Crystal  Symmetry  Functional  Result
Br2 Se3 Zn4  I-4m2  HSE  calculated E_g 3.0 eV
skutterudite Sn3Ir2Se3  -  r2SCAN+rVV10  magnetic moment 0.0 μB per atom